Simulation summary

Compound & Symmetry & Case & Functional & Remark & Result \\
\hline
RbKZnGe (rubidium potassium zinc germanide) & Amm2 & neutral potassium interstitial (K$_{\mathrm{i}}$), 32-site supercell & r2SCAN+rVV10 & doubtful & net spin moment of the cell 0.250 μB; largest spin moment on one atom 0.013 μB \\
La$_{5}$NS$_{4}$ & R$\bar{3}$m & (010) face, film 7.9 angstroms in thickness & r2SCAN+D3(BJ) & - & theoretical band gap 0.00 eV \\
Zr-Sn compound Zr$_{2}$Sn & Pnma & (001) face, film 18.2 angstroms in thickness & r2SCAN & - & work function 3.24 eV \\
La$_{2}$PdCu$_{3}$As$_{4}$ (lanthanum palladium copper arsenide) & P$\bar{4}$m2 & neutral palladium-on-copper antisite defect (Pd$_{\mathrm{Cu}}$) (5-fold site), 30-site supercell & r2SCAN & - & mean outward shift of the defect site's first shell of neighbours 0.057 Å; largest shift of a host atom 0.065 Å \\
ordered Na$_{0.5}$Li$_{0.5}$TaS$_{2}$ & P$\bar{3}$m1 & (11$\bar{2}$0) face, film 8.3 angstroms in thickness & r2SCAN & - & surface energy 1.49 J/m2 \\
Rh-Ni compound Rh$_{3}$Ni$_{4}$ & - & (001) film, around 12 Å thick, {100} surface in the parent cubic setting, substitutional Ir on the outermost Rh sites & r2SCAN & - & net moment 0.81 μB/atom \\
Ti-Rh compound TiRh$_{2}$ & Pnma & (010) face, film 8.2 angstroms in thickness & LDA & - & work function 4.50 eV \\
actinium oxychloride & P4/nmm & (100) face, film 4.2 angstroms in thickness & optPBE-vdW & - & theoretical band gap 4.06 eV \\
Ta$_{8}$B$_{3}$P & P422 & - & PET-MAD-S 1.6 (machine-learned potential) & - & transverse speed of sound in a polycrystal 3.124 km/s; elastic Debye temperature 427.1 K \\
Zr-Fe-Pd compound Zr$_{2}$FePd & P4/mmm & (110) face, film 9.0 angstroms in thickness & r2SCAN & - & density of states within about 0.2 eV of the Fermi level 0.752 states/eV per atom; spin polarisation near the Fermi level 0.95 %; largest spin moment on one atom 2.005 μB \\
Zr2Ag3 & I4/mmm & (110) surface, 7.1 Å film & PBEsol & - & work function 4.06 eV \\
KIrTeSe & C2/m & - & PBEsol0 & doubtful: it includes the strain energy of another functional's geometry & energy of mixing from KIrTe2 and KIrSe2 in the R-3m structure 30.78 meV/atom \\